Computed values

1. Sc6Cu5Zn (Cmmm), W substituting for Sc (next to 7 Cu, 6 Sc and 1 Zn), 1 in 18: r2SCAN near-Fermi-level density of states (DOS, window half-width ≈ 0.4 eV) 0.754 states/eV per atom
2. Zr2Nb2CN3(11-20) slab (R3m), 4.8 Å film: PBEsol near-Fermi-level density of states (DOS, window half-width ≈ 0.2 eV) 0.491 states/eV per atom
3. K2MgH4(001) slab (I4/mmm), 20.1 Å film: r2SCAN calculated E_gap 3.45 eV
4. BaBi2O4 (R-3m), two-dimensional (2D) nanosheet, 3 layers: HSE06+D3 average nearest-neighbour interatomic distance 2.187 angstrom, height difference Δz between the highest and lowest atoms 27.43 angstrom, mean spacing of neighbouring layers 10.39 angstrom
5. SrPdIn(001) slab (Pnma), 4.2 Å film: HSE06 (remark: doubtful: it includes the strain energy of another functional's geometry) surface energy per unit area 0.73 J m⁻²
6. Ti2Nb2In, (010)-oriented slab, about 11 Å thick (on the ordered crystal's own axes): r2SCAN calculated E_gap 0.00 eV
7. SrAgCu, (11-20)-oriented slab, about 11 Å thick: PBEsol workfunction 3.20 eV
8. anti-CdCl2-type Y2C: r²SCAN+SOC (remark: doubtful: the average over energy may be far from the value at the Fermi level itself, and can even change the other way) near-Fermi-level density of states (DOS, window half-width ≈ 0.2 eV) 0.771 states/eV per atom
9. Fe6GeSi (P4/mmm), neutral Fe on the Ge site (Fe(Ge)), 32-atom cell, from the pure elements: SCAN+rVV10 (remark: doubtful: it includes the strain energy of another functional's geometry) formation energy E_f 1.00 eV
10. Mg3Zn4O7 (Imm2), neutral Zn vacancy defect (v(Zn)) (site 2 of 2), 28-atom cell, from the pure elements: r²SCAN+D3(BJ)-ATM (remark: doubtful: it includes the strain energy of another functional's geometry) formation energy E_f 6.43 eV
11. Ga3BN2As2 (Cm), neutral Ga vacancy defect (v(Ga)) (site 3 of 3), 32-atom cell: r2SCAN (remark: doubtful: the result may have an error that comes from the set-up or the analysis) mean outward NN displacement Δr around the defect 0.381 angstrom
12. AgBC4N4 (P-43m), Al-on-N substitution (Al(N)), 1 in 16: r²SCAN+D3(BJ) cell spin magnetic moment 2 μB, maximum local spin moment 0.786 μB
13. CrTi2NbN4 (P2/m): PBEsol+DMFT largest long-lived d-shell local moment in the paramagnetic state 1.787 μB, largest unscreened (instantaneous) d-shell local moment 2.393 μB
14. La2RhAs2(11-20) slab (P63/mmc), 8.5 Å film: r²SCAN+rVV10 workfunction 3.65 eV
15. MnCu6Ga (Amm2), Sn substituting for Ga, 1 in 4: PBEsol near-Fermi-level density of states (DOS, window half-width ≈ 0.4 eV) 0.418 states/eV per atom, cell spin magnetic moment 0.035 μB, maximum local spin moment 3.650 μB
16. rutile-type PdF2(001) slab, 5.2 Å film: WC near-Fermi-level density of states (DOS, window half-width ≈ 0.2 eV) 0.944 states/eV per atom